Computed values

MgSb2C2 (P-3m1) by PET-OMat-S (machine-learned potential) => bulk modulus K 31 GPa